First-principles data

HSEsol run on TlPbI3 in #63, [001], [100] shear strain component = +4.5% finished: calculated direct band gap = 2.808 eV [lab value: unstrained TlPbI3 (Cmcm): band gap = 2.3 eV]